First-principles data

formula & space group & system & theory & remark & result \\
\hline
diamond cubic elemental silicon & - & Sb-Pt pair (SbSi–PtSi), M$_{tot}$ = 1 μ_B at q = 0, M$_{tot}$ = 0 μ_B at q = -1 & DD-r2SCAN & the spin is unsure; the carrier changes its orbital on the way; from an extrapolated curve; such barriers missed their lab check, and real ones can be far lower & classical capture barrier from the configuration-coordinate curves (electron capture at charge 0) 0.02 eV; classical capture barrier from the configuration-coordinate curves (hole capture at charge -1) 1.19 eV \\
europium-doped tetragonal Hf$_{0.5}$Zr$_{0.5}$O$_2$ (space group P42/nmc) with Eu on 18.8% of its cation sites and compensating vacancies on 4.69% of its O sites & - & fully relaxed, single Hf$_{13}$Zr$_{13}$Eu$_6$O$_{61}$ SQS & HSE06 on r2SCAN+rVV10 geometries & not checked against measurements; the polar phase is strongly distorted; a more distorted form of the stress-free polar phase is lower; the tetragonal cell is distorted, and is tetragonal only on average; nearer to cubic than to tetragonal; 4f levels left out & highest filled level relative to the polar Pca21 phase's (aligned at the anions) -0.01 eV; lowest empty level relative to the polar Pca21 phase's (aligned at the anions) 0.24 eV \\
cubic RuAl (ruthenium monoaluminide) & Pm-3m, cubic & K replacing Ru (KRu), rich limits from the elemental reference phases or the onset of spontaneous vacancy formation, neglecting secondary compound phases & PBEsol on r2SCAN geometries & not checked against measurements; may not be converged with the cell's size & solution energy (Ru-rich, K from bulk K) 5.43 eV; solution energy (Al-rich, K from bulk K) 4.17 eV \\
bare diamond(100), with symmetric dimers (2×1) & - & surface C atom (bonded to 3 C, and to Si of the adsorbate; 0.2 Å above the adsorbate-free surface's top heavy atom) beside reacted SiMe3(NMe2) (split into C4H12NSi (on C) and CH3 (on C)), surface coverage 0.99 nm⁻² & HSE06 ΔSCF on r2SCAN+rVV10 geometries & its lab check passed, but had no case like this; other products may be lower & core-level C 1s binding energy (from the vacuum level of the adsorbate-free surface, calibrated to one measured line) 290.27 eV; core-level C 1s binding-energy shift (relative to the substrate's own line) -0.73 eV \\
Pbca-phase HfO$_2$:Sr (Sr on 3.12% of cation sites) with compensating vacancies on 1.56% and further uncompensated vacancies on 1.56% of O sites & - & fully relaxed, single Hf$_{31}$SrO$_{62}$ SQS & DFT (LDA) & not checked against measurements & energy relative to the polar Pca21 phase -15.4 meV per formula unit \\
Cp2MoH2_ads → CpMoH2_ads + Cp_ads on Mo(321) precovered with 10.8 nm⁻² of H & - & periodic surface cell of 1.67 square nanometres & optB88-vdW//rev-vdW-DF2 & the same calculation in rev-vdW-DF2 missed its lab check on clean surfaces' barriers & energy of the transition state relative to the gas-phase reactant -2.66 eV; energy of the transition state less that on the clean surface, both relative to the gas 1.68 eV \\
hydroxylated α-Al$_2$O$_3$(0001) slab bearing 15.3 bridging OH per square nanometer of surface & - & band of the O-H stretch of hydrogen-bonded OH bonded to Hf (one mode per cell) at the reacting site after the step O-H* + O-Hf(OH)3* → (O)2Hf(OH)2* + H2O (earlier: HfCl4 binds at O-H and loses Cl as HCl, then H2O replaces the grafted group's Cl with OH, releasing HCl (three times)), slab model with a cell area of 1.4 nm² & DFT-PBEsol & not checked against measurements; the product may have lower forms; rough, from few k-points & infrared intensity (per cell, summed over both in-plane directions) 280 km/mol \\
cubic Ni$_3$Si (trinickel silicide) & Pm-3m, cubic & Ca impurity, rich limits from the elemental reference phases or the onset of spontaneous vacancy formation, neglecting secondary compound phases & optB86b-vdW on r2SCAN geometries & the same calculation in r2SCAN missed its lab check; this route is in doubt & equilibrium activation energy of diffusion by Ni vacancies, from its most stable site (Ni-rich) 3.76 eV; equilibrium activation energy of diffusion by Ni vacancies, from its most stable site (Si-rich) 1.54 eV \\